First-principles data

Calculations on the band of the Si-O stretch of OH bonded to Si (the lower in wavenumber of 2 such; one mode per cell) at the reacting site after the step O-SiMe3* + ZrCp(NMe2)3 → O-Zr(C5H5)(NMe2)2* + SiMe3(NMe2) (earlier: SiMe3(NMe2) binds at O-H and loses NMe2 as HNMe2) on α-cristobalite SiO2(101) with 4.9 single silanols per nm² (1.6 nm² cell) with rev-vdW-DF2 (remark: such values missed their lab check in r2SCAN+rVV10; the product may have lower forms) yield a harmonic frequency ω of 876 cm-1. Calculations on the band of the rock of CH3 bonded to N (the 3rd highest in wavenumber of 4 such; 3 modes per cell) at the reacting site after the step N-H* + Hf(NMe2)4 → N-Hf(NMe2)3* + HNMe2 on a-Si₃N₄ surface (4.3 NH₂ nm⁻², 4.3 NH nm⁻²) (1.2 nm² cell) with r2SCAN+rVV10 (remark: such values missed their lab check in r2SCAN+rVV10; one small patch, and a learned potential made the glass; the product may have lower forms) yield a mean harmonic wavenumber weighted by IR intensity of 1154 cm-1 and a ν̃_harm with H replaced by ²H of 929 cm-1. With DFT-PBEsol, we obtain for the band of the rock of CH3 bonded to C (the 2nd highest in wavenumber of 3 such; 2 modes per cell) at the reacting site before the step O-SiH2(NHtBu)* + H2O → O-SiH2(OH)* + tBuNH2 (earlier: SiH2(NHtBu)2 binds at O-H and loses NHtBu as tBuNH2) on amorphous InGaZnO₄ with 6.9 OH/nm² (1.2 nm² cell) (remark: such values missed their lab check in r2SCAN+rVV10; one small patch, and a learned potential made the glass) a mean harmonic wavenumber weighted by IR intensity of 1014 cm-1. Calculations on the band of the B-Cl stretch of Cl bonded to B and two Mo (mixed with the Mo-B stretch of B bonded to two Cl and three Mo; B-Cl stretch of Cl bonded to B and Mo; one mode per cell) at the reacting site after the step BCl3 → BCl2* + Cl* on clean Mo(110) surface (1.1 nm² cell) with rev-vdW-DF2 (remark: such values missed their lab check in r2SCAN+rVV10; the product may have lower forms) yield a harmonic frequency ω of 525 cm-1. Calculations on the band of the bend of CH bonded to two C and Ru (mixed with the C-C stretch of CH bonded to two C and Ru; the 5th highest in wavenumber of 7 such; 2 modes per cell) at the reacting site after the step RuCp2 → Ru(C5H5)* + C5H5* on Ru(0001), with a quarter layer of O in hcp hollows (2×2) (1.0 nm² cell) with rev-vdW-DF2 (remark: such values missed their lab check in r2SCAN+rVV10; another conformer than in r2SCAN+rVV10; the product may have lower forms) yield a mean harmonic wavenumber weighted by IR intensity of 933 cm-1. With HSE06 at r2SCAN's lattice, we obtain for C on O's site next to Sc on Hf's site in HfO2 (Pca21) (charge +2, at a 3-fold site of O, C1 symmetry, local vibrational mode: the 2nd highest of 2, an asymmetric O-C-O stretch) (remark: its lab check passed, but had no case like this) a harmonic frequency ω of 962 cm-1. Calculations on Si_Ga-Fᵢ in gallium nitride (GaN) (charge 0, Cs symmetry, local vibrational mode: the 8th highest of 10 found about its light atoms, in a phonon gap) with DFT-r2SCAN (remark: its lab check passed, but had no case like this; further local modes may be missing) yield a harmonic frequency ω of 405 cm-1 and a harmonic frequency with the defect's ²⁸Si replaced by ³⁰Si of 401 cm-1. With r2SCAN+rVV10, we obtain for a gain peak (mostly the symmetric B-H stretch of BH2 bonded to two Si) in the infrared difference spectrum (after less before, reacting groups only, field normal to the surface, 20 cm-1 line width) of the step BH3(g) → BH2* + H* (at neighbouring atoms of two dimers in one row (bare Si and bare Si)) on otherwise H-covered Si(001)-2×1 (2.4 nm² cell) (remark: the product may have lower forms) a harmonic frequency ω of 2542 cm-1.